Calculated properties

At the DFT (r2SCAN) level, IrLa3Pd2 (space group Cmmm) shows a mean Bader charge (La) of 1.40 e, a mean Bader charge (Ir) of -1.74 e and a mean Bader charge (Pd) of -1.23 e.
According to DFT (r2SCAN), Pt3Zn4 (space group R-3m) has a mean Bader charge (Pt) of -0.81 e and a mean Bader charge (Zn) of 0.61 e.
At the DFT (r2SCAN) level, IrRuScTi (space group F-43m) shows a mean Bader charge (Sc) of 1.57 e, a mean Bader charge (Ti) of 1.51 e, a mean Bader charge (Ru) of -1.14 e and a mean Bader charge (Ir) of -1.95 e.
According to r2SCAN+rVV10, Ba5GeO4Br6 (space group C2/c) has a mean Bader charge (Ba) of 1.58 e, a mean Bader charge (Ge) of 2.34 e, a mean Bader charge (O) of -1.38 e and a mean Bader charge (Br) of -0.79 e.
At the DFT (r2SCAN) level, CuO8W2Yb (space group P2/c) shows a mean Bader charge (Yb) of 2.11 e, a mean Bader charge (Cu) of 1.05 e, a mean Bader charge (W) of 3.08 e and a mean Bader charge (O) of -1.16 e.
At the r2SCAN+U level, NiNb2O6 (space group Pbcn) shows a mean Bader charge (Ni) of 1.42 e, a mean Bader charge (Nb) of 2.85 e and a mean Bader charge (O) of -1.19 e.
According to DFT (r2SCAN), AgSb2Ti6 (space group P-62m) has a mean Bader charge (Ti) of 1.01 e, a mean Bader charge (Ag) of -2.23 e and a mean Bader charge (Sb) of -1.91 e.
At the DFT (r2SCAN) level, CrPt9Al2 (space group P4/mmm) shows a mean Bader charge (Cr) of 1.18 e, a mean Bader charge (Pt) of -0.61 e and a mean Bader charge (Al) of 2.17 e.
According to DFT (r2SCAN), Mg6Pd (space group Cmcm) has a mean Bader charge (Pd) of -5.23 e.
According to DFT (r2SCAN), MgZr(PO4)2·4H2O (space group P-1) has a mean Bader charge (Mg) of 1.78 e, a mean Bader charge (Zr) of 2.82 e, a mean Bader charge (H) of 0.63 e, a mean Bader charge (P) of 3.90 e and a mean Bader charge (O) of -1.46 e.
At the DFT (r2SCAN) level, BaGeIn2Pt (space group I4mm) shows a mean Bader charge (Ba) of 1.27 e, a mean Bader charge (Pt) of -1.31 e, a mean Bader charge (In) of 0.32 e and a mean Bader charge (Ge) of -0.61 e.
At the DFT (r2SCAN) level, Ga2NiRh4Y (space group P4/mmm) shows a mean Bader charge (Y) of 1.61 e, a mean Bader charge (Ni) of 0.27 e, a mean Bader charge (Rh) of -0.66 e and a mean Bader charge (Ga) of 0.38 e.